Simulation summary

Formula & Case & Theory & Remark & Adsorption energy of the intact molecule, negative when bound [eV] \\
\hline
dried amorphous SiO2, with strained, exposed Si and 1.4 free OH per nm² & tricarbonyl(trimethylenemethane)ruthenium adsorbed on a full inhibitor layer of aniline (bound by aniline → C6H6N* + H*; 1.4 per nm²), 1.45 nm² cell & rev-vdW-DF2//r²SCAN+rVV10 & not checked against measurements; one patch of a glass that a learned potential made; the slab has a lower form & -0.61 \\